{"formula": "Au₄InSbSn₂", "sg": "I4/mmm", "xc": "r2SCAN meta-GGA", "shear modulus [GPa]": 13.2, "Young's modulus [GPa]": 37.7, "Poisson ratio": 0.42, "density [g/cm³]": 11.4, "hydrostatic bulk modulus [GPa]": 83.2, "universal anisotropy index": 27}
{"formula": "CCo₂LaSi", "sg": "Cmcm", "xc": "r2SCAN meta-GGA", "volume [Å³/atom]": 14.2}